Crystal; Functional; Remark; Energy change on dissociation at 0 K [eV]
gas-phase dissociation GeMe2(OMe)⁻ → GeMe2⁻ + OCH3; ωB97M-V//ωB97X-D3(BJ); not checked against measurements; 3.66